{"formula": "ordered Hf0.5Zr0.5O2", "sg": "Pc, #7", "case": "(C_{O}–H_{i}) defect complex, on the O site with 2 Hf + 2 Zr neighbours at a mean 2.19 Å, net spin 1 μB at charge 0 and 0 μB at charge -1, in a metastable form at charge 0", "xc": "HISS", "remark": "one charge is never the lowest (negative U); the host also self-traps holes; from an extrapolated curve; such barriers missed their lab check, and real ones can be far lower", "classical capture barrier from the configuration-coordinate curves (hole capture at charge -1) [eV]": 1.20}
{"formula": "formation of [Hg(C2O4)(OH)(H2O)]⁻ from aqueous [Hg(C2O4)(H2O)3] with release of H2O and H⁺", "case": "ligand, in any protonation state: oxalate", "xc": "ωB97M-V/SMD//B3LYP-D4 with 12 explicit outer waters", "remark": "this method missed its lab check; the method's mean absolute error on like measurements is 1.6 log units", "pKa at 25 °C": 7.2, "standard Gibbs energy of reaction at 25 °C [kJ/mol]": 41.2}
{"formula": "Si(100)-(2×1) with Br-saturated dimers (1 Br on each dimer Si)", "case": "one impact of a neutral 5 eV Cl atom, incident along the normal, aimed at a point 0.1 Å from the highest Si atom, on a line that passes 0.77 Å from Br 2.1 Å above the top and 0.10 Å from Si at the top, slab at 0 K, depths below the host's highest atom, negative above it", "xc": "r2SCAN molecular dynamics", "remark": "one trajectory, not a mean", "kinetic energy of the projectile (at 1.3 fs) [eV]": 5.29, "kinetic energy of the projectile (at 13 fs) [eV]": 5.35, "kinetic energy of the projectile (at 24.7 fs) [eV]": 5.35, "kinetic energy of the projectile (at 36.7 fs) [eV]": 4.05, "kinetic energy of the projectile (at 45.6 fs) [eV]": 1.42, "kinetic energy of the projectile (at 57.5 fs) [eV]": 1.37}
{"formula": "ferroelectric orthorhombic hafnium oxide", "case": "(Mg_{Hf}–N_{O}) defect complex, charge +2, spin 1/2, on the O site with 3 Hf at a mean 2.10 Å, about C1 symmetry", "xc": "PBEsol on HSE06 geometries", "remark": "the electron may be partly the host's own", "net spin on all the Hf atoms [electrons]": 0.04, "net spin on all the Mg atoms [electrons]": 0.01, "net spin on all the N atoms [electrons]": 0.53, "net spin on all the O atoms [electrons]": 0.43}
{"formula": "AlN (aluminum nitride)", "case": "(C_{N}–Mg_{Al}) defect complex, charge 0, spin 1, about Cs symmetry", "xc": "hybrid DFT (HSE06)", "remark": "such values missed their lab check; the ground state is unsure; not corrected for spin contamination; values under 150 MHz may be the supercell's", "zero-field splitting D (spin-spin part only) [MHz]": 16978, "size of the zero-field splitting E (spin-spin part only) [MHz]": 111}
{"formula": "amorphous SiO2 with 4.1 OH per nm²", "case": "etch step (*O)3SiF + HF(g) + MeOH(g) → (*O)2SiF2 + *OH + CH3OH(g) (HF breaking the Si-O back bond, with MeOH as the proton's relay), at the Si that starts bonded to F at 1.58, O at 1.60, O at 1.61 and O at 1.63 Å, whose 1.63 Å bond breaks, 1.45 nm² cell", "xc": "HSE06-D3(BJ)//r2SCAN+rVV10 with a CCSD(T) cluster correction", "remark": "r2SCAN+rVV10 missed its lab check on barriers; one patch of a glass that a learned potential made; one site of one small amorphous model; the reference surface relaxed to a lower form; the surface is metastable, as it has a lower form", "activation barrier (from the adsorbed state) [eV]": 0.75, "transition-state energy (relative to the separated reactants) [eV]": -0.43, "reverse barrier (from the adsorbed products) [eV]": 1.55, "overall barrier (largest rise from any state to a later one, desorption included) [eV]": 0.75}
{"formula": "free-standing (100)-oriented anatase TiO2 film (I41/amd, 8 cation layers thick)", "case": "2×1 cell, with 3 × (O added as a peroxide) on each face per 72 Å² cell", "xc": "r2SCAN+rVV10", "remark": "not checked against measurements", "change from the bulk in the spacing between cation layers 1 and 2 (counted from the surface, mean of both faces) [%]": -9.3, "change from the bulk in the spacing between cation layers 2 and 3 (counted from the surface, mean of both faces) [%]": 6.4, "change from the bulk in the spacing between cation layers 3 and 4 (counted from the surface, mean of both faces) [%]": -4.8, "change from the bulk in the spacing between cation layers 4 and 5 (counted from the surface, mean of both faces) [%]": 4.5}
{"formula": "clean Ni(111)", "case": "ordered monolayer of the alkyne C10H18 (R-C≡CH → RCC* + ½ H2, R = octyl), 4.81 molecules per nm², 1 per cell", "xc": "r2SCAN+rVV10 on rev-vdW-DF2 geometries", "remark": "this kind of calculation missed its lab check; such changes were mostly too negative", "change in work function on coating [eV]": -1.27}